Simulation summary

Task: estimate the DFT-r2SCAN result for the (001) face of BaNi2Si2 in Cmcm, no. 63 (NSP calculation).
Answer: E_surf 0.85 J m⁻²

Task: estimate the DFT-PBEsol result for the (103) face of In3Mg2Y in Pmmm, no. 47.
Answer: E_surf 0.80 J m⁻²

Task: estimate the DFT-r2SCAN result for the (010) face of BiO4Zr in P-1, no. 2.
Answer: E_surf 0.81 J m⁻²

Q: What does DFT-r2SCAN give for the (111) surface of NaInP2Se6 in Fdd2 (remark: may be polar)?
A: The E_surf is 0.20 J m⁻².

Q: What does DFT-r2SCAN give for the (101) face of Ca3Ga2Hf2O12Si in I41/acd, no. 142 (remark: may be polar)?
A: The E_surf is 1.84 J m⁻².

Task: estimate the r2SCAN+rVV10 result for the (01-18) surface of Ba2N in R-3m (remark: perhaps lowered by a distortion).
Answer: E_surf 0.46 J m⁻²

Task: estimate the DFT-r2SCAN result for the (101) face of FPSrZn in P4/nmm, no. 129.
Answer: E_surf 0.75 J m⁻²

Q: What does DFT-r2SCAN give for the (110) face of AlHoO3 in Pm-3m, no. 221 (remark: perhaps lowered by a distortion)?
A: The E_surf is 4.54 J m⁻².

Q: What does DFT-r2SCAN give for the (10-11) face of RbScTe2 in R-3m, no. 166?
A: The E_surf is 0.33 J m⁻².

Task: estimate the DFT-r2SCAN result for the (110) face of Cu2Ga2SeTe3 in C2, no. 5.
Answer: E_surf 0.41 J m⁻²

Q: What does r2SCAN+rVV10 give for the (010) face of γ-Li3PS4?
A: The E_surf is 0.36 J m⁻².

Task: estimate the r2SCAN+rVV10 result for the (11-23) face of CdCl6Mn2 in P-31m, no. 162.
Answer: E_surf 0.26 J m⁻²

Task: estimate the r2SCAN+rVV10 result for the (111) face of AsSe2 in C2, no. 5 (remark: may be polar).
Answer: E_surf 0.39 J m⁻²

Task: estimate the r2SCAN+rVV10 result for the (001) surface of TaI2Br2 in Immm.
Answer: E_surf 0.16 J m⁻²

Q: What does DFT-r2SCAN give for the (01-11) face of Fe2Ni9Sb in P-3m1, no. 164?
A: The E_surf is 1.97 J m⁻².

Task: estimate the DFT-r2SCAN result for the (011) face of CuInSTe in I212121, no. 24.
Answer: E_surf 0.35 J m⁻²

Q: What does DFT-r2SCAN give for the (331) face of Heusler Co2SnTi in Fm-3m, no. 225?
A: The E_surf is 2.25 J m⁻².

Task: estimate the DFT-r2SCAN result for the (110) face of B6Y in Pm-3m, no. 221.
Answer: E_surf 1.65 J m⁻²

Q: What does DFT-r2SCAN give for the (130) face of CuKS3Zr in Cmcm, no. 63?
A: The E_surf is 0.41 J m⁻².

Task: estimate the r2SCAN+rVV10 result for the (118) surface of TlAsO4 in I41/a.
Answer: E_surf 0.98 J m⁻²

Task: estimate the DFT-r2SCAN result for the (11-2) face of DyP2Pt8 in C2/m, no. 12.
Answer: E_surf 1.55 J m⁻²

Q: What does DFT-r2SCAN give for the (112) surface of MnFeCo2 in P4/mmm?
A: The E_surf is 2.71 J m⁻².

Task: estimate the r2SCAN+rVV10 result for the (0001) face of Al2S3 in R-3m, no. 166.
Answer: E_surf 0.14 J m⁻²

Q: What does DFT-r2SCAN give for the (30-1) face of As3Be2PSi2 in C2, no. 5?
A: The E_surf is 1.08 J m⁻².